Simulation summary

According to HSE, Li2 Nb4 O11 (R3c, #161) has a theoretical minimum direct energy gap of 4.56 eV, a theoretical band gap with SOC of 4.28 eV, a density of 4.59 g/cc and an energy above the convex hull of competing phases of 42 meV atom⁻¹.